Simulation summary

Q: What does r2SCAN meta-GGA give for BaMgF₆ (C2/m)?
A: The electron DOS effective mass is 6.3 mₑ, the Nc at 300 K is 4e+20 cm^-3, the separation between the lowest conduction band and the next one of the same spin is 0.05 eV, the hole effective mass mh* is 4.2 mₑ, the density of states effective mass of holes is 7.5 mₑ and the hole effective density of states (Nv) at 300 K is 5.1e+20 cm^-3.